Computed values

Within r²SCAN, the (110) facet of Co1 Ga2 Zr1 (space group I4mm) is found to have a surface energy γ of 1.71 J m⁻².